When Cu at the Σ13 (510)[001] symmetric tilt grain boundary in bcc Mo (one solute atom per 0.76 nm²) is calculated with DFT-PBEsol (remark: only its sign in r2SCAN was checked against measurements), the Rice-Wang change in cleavage work per impurity atom (negative when embrittling), impurity left in place on cleavage is -0.43 eV.